r2SCAN+rVV10 predicts that GaSe(0001) [P6_3/mmc] covered by trigonal BaMg2As2(0001) has a work of separation of 0.303 J/m^2, a minimum atom–atom distance between film and substrate of 3.18 Å and an interfacial dipole energy of -0.00224 eV.